DFT results

VO (vanadium monoxide) (space group I-4m2) was studied in rSCAN, where its net spin moment equals 0.00 μB per atom.

Ni3Ag2Cu2 (space group C2/m) was studied in HSE12s (remark: doubtful: the cell isn't fully relaxed), where its net spin moment equals 0.42 μB per atom.

Within r2SCAN, LaCoNb2O7Br (space group P4/mmm) (-1.5% isotropic strain within the (001) plane) is found to have a net spin moment of 0.25 μB per atom.

Mn3NbZn8 (space group P3m1) was studied in LDA (remark: doubtful: the result may owe much to the strain of another method's geometry), where its net spin moment equals 0.67 μB per atom.

MnAl (space group Pm-3m) (+1.6% biaxial strain in the (001) plane) was studied in LDA (VWN), where its net spin moment equals 0.90 μB per atom.

WFe2Ni (space group P4/mmm) (-1.6% isotropic strain within the (001) plane) was studied in r2SCAN, where its net spin moment equals 0.51 μB per atom.

NpTe2 (space group P4/nmm) was studied in mBEEF, where its net spin moment equals 1.34 μB per atom.

Co3Pt7 (space group C2/m) was studied in PBEsol, where its net spin moment equals 0.78 μB per atom.

Within HSE06, NpSn3 (space group P4/mmm) is found to have a net spin moment of 0.00 μB per atom.

Fe4Ga3Ge (space group P4/mmm) was studied in TM, where its net spin moment equals 0.19 μB per atom.

Within TM, LuMn2B6 (space group Immm) is found to have a net spin moment of 0.23 μB per atom.

Within r2SCAN, Mn5Ir4 (space group I4/mmm) (remark: not the ground state) is found to have a net spin moment of 1.50 μB per atom.